CsGaSe2 (space group C2/c, No. 15); r2SCAN meta-GGA; total magnetic moment per atom 0.00 μB per atom